Calculated properties

2H-indium arsenide (-4.5% biaxial strain in the (0001) plane) was studied in PBE, where its lattice parameter a equals 4.172 angstrom, its lattice parameter c equals 7.356 angstrom, its calculated density equals 5.683 g cm⁻³, its nearest-neighbor distance averaged over all atoms equals 2.612 angstrom, its shortest bond length from In to its first coordination sphere equals 2.612 angstrom and its longest In bond length in the first coordination shell equals 2.667 angstrom. When unstrained InAs (cubic, F-43m) is measured, the density is 5.67 g/cm³ (298 K). When unstrained InAs (wurtzite, P63mc) is measured, a = 4.274 Å.
Within rVV10, In2ClI (space group Amm2) (+2.4% biaxial strain in the (001) plane) is found to have a lattice parameter a of 4.855 angstrom, a lattice constant b of 4.802 angstrom, a lattice parameter c of 12.24 angstrom, a calculated density of 4.562 g cm⁻³, a nearest-neighbor distance averaged over all atoms of 3.028 angstrom and a shortest bond length from In to its first coordination sphere of 2.831 angstrom.